Simulation summary

dissociation of adsorbed H$_{2}$ into 2 H adatoms on Mo(110) with C$_{6}$H$_{6}$ preadsorbed at 2.3 nm⁻², slab cell with a surface area of 1.75 nm² | harmonic transition-state theory on r2SCAN+rVV10//rev-vdW-DF2 (remark: the same calculation in rev-vdW-DF2 missed its lab check on clean surfaces' barriers) | log10 of the backward rate constant in s⁻¹ (300 °C, per site at unit coverages): 4.4 | log10 of the reaction probability per collision from the gas (300 °C, if the layer doesn't block it): 0.0